Computed values

Au6 In2 Sn1 in C2/m / GGA-PBEsol / min. internuclear distance 2.813 Å
CsRb2LaF6 in C2/m / HSE / min. internuclear distance 2.328 Å
N3 Sr2 Ta1 in C2/c / HSE / min. internuclear distance 1.892 Å
As1 Bi3 Se3 in P2_1/m / r²SCAN / min. internuclear distance 2.668 Å
Mg2La8In in C2/m / r²SCAN / min. internuclear distance 3.348 Å
La3Ag2Ga4 in C2/m / r²SCAN / min. internuclear distance 2.638 Å
Nb1 Ni2 Pt6 in C2/m / r²SCAN / min. internuclear distance 2.641 Å
Au5 In1 Sb2 in P2_1/m / r²SCAN / min. internuclear distance 2.713 Å
F1 In1 O3 Se1 in P2_1/m / HSE / min. internuclear distance 1.669 Å
Hf2CrIn in P4/mmm, (110) surface, 4.6 Å film / GGA-PBEsol (remark: doubtful: the cells may be in different spin or electronic states, so their differences needn't come from the stated change) / min. internuclear distance 2.501 Å
Bi1 Ca2 O6 Sc1 in P2_1/c / HSE / min. internuclear distance 2.081 Å
zinc diarsenide in P2_1/c / HSE / min. internuclear distance 2.412 Å